crystal, space group, case, method, remark, max. displacement of host atoms [angstrom]
PdKH, Cmcm, "V_K^{0}, 36-atom cell", r2SCAN meta-GGA, -, 0.273
Ag3Au2Y3, P31m, "H_i^{0}, 24-atom cell", r2SCAN meta-GGA, -, 0.269
TlCdSbBr6, P312, "neutral Br interstitial, 27-atom cell", r2SCAN meta-GGA, -, 1.395
SnGe5Si8, R3m, "Ge_i^{0}, 42-atom cell", r2SCAN meta-GGA, -, 1.733
Sr5Pb3F, Fmmm, "neutral F interstitial, 36-atom cell", r2SCAN meta-GGA, -, 0.367
HPbSeBr, C2/m, "H_i^{0}, 24-atom cell", r²SCAN+rVV10, -, 2.972
Rb3As2, C2/c, "H_i^{0}, 30-atom cell", r2SCAN meta-GGA, -, 0.099
IrBaP, P213, "Xe_i^{0}, 48-atom cell", r2SCAN meta-GGA, -, 1.586
ZnSiO3, Pnma, "V_Si^{0}, 40-atom cell", r2SCAN meta-GGA, "doubtful: the cells may differ in a second way, such as a distortion that only some of them made, so their differences needn't come from the stated change", 0.717
La2VRh3As4, P-4m2, "neutral H interstitial, 30-atom cell", r2SCAN meta-GGA, -, 0.166
CaTaGe, P4/nmm, "neutral C interstitial, 24-atom cell", r2SCAN meta-GGA, -, 0.079
TiScO, P4/nmm, "O_i^{0}, 24-atom cell", r2SCAN meta-GGA, -, 0.237
Ga2PdCaGe, I4mm, "B_i^{0}, 25-atom cell", r2SCAN meta-GGA, -, 0.419
Pt7Nb, C2/m, "H_i^{0}, 32-atom cell", r2SCAN meta-GGA, -, 0.078
GaPt2Mg, P63/mmc, "C_i^{0}, 32-atom cell", r2SCAN meta-GGA, -, 1.941
Sc3HfAl8, P3m1, "neutral C interstitial, 36-atom cell", r2SCAN meta-GGA, -, 0.297